[HSE06] NiSb2F8·6H2O (P21/c): sizes of the largest moments within atomic spheres (Ni) = 1.75 μB
[HSE06] MoCa3N3 (P63/m): calculated gap of one spin = 2.38 eV
[r2SCAN] half-Heusler HfIrBi (F-43m): electrons per atom (filled shells, Bi 6p) = 3.5, band centre from the Fermi level (filled shells, Bi 6p) = -3.72 eV
[r2SCAN] Ga3PtSr3Ge2 (P-62m): states at the Fermi level per eV per atom of its element (Sr 4d) = 0.26, states at the Fermi level per eV per atom of its element (Pt 5d) = 0.16, states at the Fermi level per eV per atom of its element (Ga 4s) = 0.052, states at the Fermi level per eV per atom of its element (Ga 4p) = 0.36, states at the Fermi level per eV per atom of its element (Ge 4s) = 0.007, states at the Fermi level per eV per atom of its element (Ge 4p) = 0.41
[r2SCAN with spin–orbit coupling] BeAlH5 (P21): valence spin splitting = 0.00 meV, conduction spin splitting = 0.00 meV
[r2SCAN+U] Ni4BaO8 (R-3m): mean Bader basin volume (Ba) = 27.7 Å³, mean Bader basin volume (Ni) = 7.2 Å³, mean Bader basin volume (O) = 13.1 Å³
[r2SCAN] CsFeC3N3 (Fm-3m): volume = 15.5 Å³/atom
[r2SCAN] UInFeS3 (Cmcm): nearest neighbours (Fe–S) = 2.30 Å, nearest neighbours (U–S) = 2.73 Å, nearest neighbours (In–S) = 3.20 Å